Computed values

orthorhombic ordered Rb0.8K0.2I (space group Immm), neutral vacant rubidium site (site 2 of 2), simulation box of 30 atoms by DFT (PBEsol) → theoretical max. energy gap near E_F 3.852 eV, theoretical electronic gap between occupied and empty levels 0.000 eV